Simulation summary

| Formula | Symmetry | Case | Functional | Remark | Result |
|---|---|---|---|---|---|
| kesterite-type CZTS | - | Se substituting for Cu (site 1 of 2), 1 in 8 | r²SCAN+D3(BJ) | doubtful: the moment doesn't fit the electron count, so bands are partly filled on this k-mesh | net magnetic moment of the simulation cell (spin only) 0.866 μ_B; max. atomic spin moment m_s 0.229 μ_B |
| HfZr5N6 | No. 187 | neutral vacant Zr site (site 3 of 3), 48-atom cell | r²SCAN | - | mean outward NN displacement Δr around the defect 0.106 angstrom; displacement d_max of the most displaced host atom 0.107 angstrom |
| Y4RhNi | C2/c | - | r²SCAN | - | atomic volume 24.9 A^3/atom |
| MgCdZn6S8 | No. 111 | Hg substituting for Zn (site 1 of 3), 1 in 12 | r²SCAN+rVV10 | - | substitution energy E_sub 1.55 eV |
| zinc-blende AlAs | F-43m | Sn substituting for Al, 1 in 16 | DFT-LDA | doubtful | net magnetic moment of the simulation cell (spin only) 0.083 μ_B; max. atomic spin moment m_s 0.010 μ_B |
| Ag3Cu2 | R-3m | - | GGA-PBEsol | - | calculated bandgap energy 0.00 eV |
| TiNbCo4Al2 | No. 115 | neutral vacant Nb site, 32-atom cell | HSE | - | average DOS within approximately ±0.4 eV of the Fermi level 0.531 states/eV per atom |
| Mg4Pt4ZnIn3 | No. 215 | - | r²SCAN | doubtful | formation energy referenced to the F-43m phases of MgPtIn and MgPtZn 13.79 meV per atom |
| CaCu2Al(11-20) surface | No. 160 | 4.2 Å film | HSE | - | calculated bandgap energy 0.00 eV |
| Ti3Ta3Si4 | No. 5 | Sb substituting for Si (site 3 of 3), 1 in 12 | rev-vdW-DF2 | - | average DOS within approximately ±0.4 eV of the Fermi level 0.391 states/eV per atom |
| Ag2CdSiSSe3 | Cm | (010) surface, 8.2 Å film | HSE | - | conduction band minimum below the vacuum level 4.21 eV |
| CoPd | - | thin (0001)-oriented layer, about 8 Å thick ({111} on the underlying cubic axes), with Ag for the outermost Pd | GGA-PBEsol | - | work function Φ 4.72 eV |